DFT-HSE06 predicts that MoNi₃ (Pmmm, orthorhombic) (keeping the MoPt₃ lattice) has an electronic DOS in a window of about ±0.2 eV centered on the Fermi energy of 0.794 states/eV per atom and an average electron speed at the Fermi level of 3.965 10⁵ m/s.

DFT (LDA) predicts that AsO₄V (I4₁/amd, tetragonal) has a heat of formation of -1.99 eV per atom.

DFT (LDA) predicts that Ge₂Ni₃Pt₃Si (P6̄2m, hexagonal) (remark: doubtful: it includes the strain energy of another functional's geometry) has a heat of formation of -0.50 eV per atom.

DFT-r2SCAN gives InGa3N4 (R3m) (remark: without LO-TO splitting) a highest-frequency Γ mode without LO–TO splitting of 729 cm^-1.

DFT-r2SCAN gives CaLaPdZn (F4̄3m, cubic) (keeping the CaLaPdAu lattice) a λep of 0.557 and an electronic mean free path ℓ at room temperature of 4.373 nm.

MS-B86bl gives CaPbCdO2Cl2 (Cm) an average electron effective mass of 0.67 m0.

DFT-PBEsol predicts that ordered AgInSe₁.₅S₀.₅ (Pm, monoclinic) (remark: without LO-TO splitting) has a highest-frequency Γ mode without LO–TO splitting of 332 cm^-1.

DFT-HSE06 predicts that TaNb5N10 (Cm) has a heat of formation of -0.98 eV per atom.

optB88-vdW predicts that Cl₆IrLiTl₂ (I4/m, tetragonal) has an orientationally averaged effective hole mass (harmonic average) of 1.523 m0.

rev-vdW-DF2 predicts that H₂SnTe (R3̄m, rhombohedral) has an electronic DOS in a window of about ±0.2 eV centered on the Fermi energy of 0.412 states/eV per atom.

r2SCANh predicts that GaAl2NP2 (P3m1) (-0.5% biaxial strain in the (0001) plane) has a calculated energy band gap of 0.98 eV.

MACE-MPA-0 (machine-learned potential) gives Al₃Mn₄Si (P4/mmm, tetragonal) (+2.25% equibiaxial strain in (001), other strain components zero) (remark: doubtful: it relaxed to a cell whose proportions differ from the given one's by over 8%; without LO-TO splitting) a highest-frequency Γ mode without LO–TO splitting of 266 cm^-1.

DFT-r2SCAN gives CuNb₂Sb₃ (P4̄m2, tetragonal) (uniaxial strain ε = -1.5% along [001]) (remark: without LO-TO splitting) a highest-frequency Γ mode without LO–TO splitting of 232 cm^-1.

DFT-PBEsol gives LaIr2Zn2 (I4/mmm) an average volume per atom of 18.1 Å³ per atom.

DFT-PBEsol predicts that O₃TiZn (Cmc2₁, orthorhombic) has a B0 of 160 GPa.

DFT-PBEsol gives NbPt (Pmma) a resistivity ρ at 300 K of 14.9 uOhm cm.

DFT-r2SCAN predicts that Bi₂Hf₃NbP₂ (P3m1, trigonal) (keeping the Hf₃ZrBi₂P₂ lattice) (remark: without LO-TO splitting) has a highest-frequency Γ mode without LO–TO splitting of 376 cm^-1.

DFT-HSE06 predicts that ordered ZnS₀.₂₅Se₀.₅Te₀.₂₅ (Pmm2, orthorhombic) has a min. optical phonon freq. at Γ (imag. as negative) of 53.57 cm^-1.

WC predicts that ordered Sr₁.₅Ca₀.₅Cu (P4/mmm, tetragonal) has an electronic DOS in a window of about ±0.2 eV centered on the Fermi energy of 0.904 states/eV per atom.

PBEsol+DMFT predicts that Br₄KPdRb (Pmmm, orthorhombic) has a largest screened d-shell local moment in the paramagnetic phase of 0.006 Bohr magnetons and a largest instantaneous d-shell magnetic moment of 0.799 Bohr magnetons.

DFT-PBEsol gives Ba4As2BrI (R-3m) (remark: doubtful) an orientationally averaged effective hole mass (harmonic average) of 1.126 m0.

DFT-PBEsol predicts that wolframite InO₄Ta (P2/c, monoclinic) has a min. optical phonon freq. at Γ (imag. as negative) of 105.0 cm^-1.

DFT-HSE06 gives ordered LiMg₀.₅Zn₀.₅Sb (P4̄m2, tetragonal) a calculated direct gap Eg,dir of 1.524 eV.

TM predicts that BaZnSi (P63/mmc) has an electronic DOS in a window of about ±0.2 eV centered on the Fermi energy of 0.322 states/eV per atom.